Calculated properties

Cd2Ga2Sn3 in C2/c, P-1-type order, 75% pairs of dissimilar atoms
functional: PBEsol+D3
remark: doubtful: it includes the strain energy of another functional's geometry
relative energy vs. the P-1 ordering with 50% heteroatomic pairs: -7.205 meV/atom